Computed values

Task: estimate the a mean-field microkinetic model on rev-vdW-DF2 (worse than guessing on published processes) result for thermal ALD of Mo on Mo(321) from Mo((CH3)3CN)2(N(CH3)2)2, then H2O (doses: 10 Pa for 2 s then 100 Pa for 10 s, with 5 s purges) (remark: this model missed its lab check; every site acts as a step edge in the model; the model has no sink for the precursor's carbon, so any that stays limits growth; saturation is unsure, as dense layers rebuild the surface; no growth of Mo, with solid MoO2 favoured; that may be false, as this functional puts deposition too far uphill; not yet steady).
Answer: net areal density of Mo atoms added per cycle at 200 °C 0.0081 atoms/nm²